{"formula": "cobalt disilicide (CoSi2)", "sg": "Fm-3m", "case": "self-supporting film (orientation (110), thickness 0.75 nm), 4 atomic layers, with 5 Cl atoms/nm² adsorbed in an ordered layer on the top face", "xc": "r2SCAN", "relaxed interlayer spacing d_1,2 (layers numbered from the top) [Å]": 1.799, "relaxed interlayer spacing d_2,3 (layers numbered from the top) [Å]": 1.903, "relaxed interlayer spacing d_3,4 (layers numbered from the top) [Å]": 1.841}